Computed values

Calculations on subsurface C interstitial in W(100) (1.2 C nm⁻², minimum-energy subsurface site no deeper than 2.15 Å) with BEEF-vdW on rescaled rev-vdW-DF2 geometries (remark: the same calculation in rev-vdW-DF2 missed its lab check on pure metals) yield an absorption energy E_abs (C from gaseous CH4 minus 2 H2, negative values exothermic) of 1.87 eV and a relative energy vs. surface C of 2.04 eV.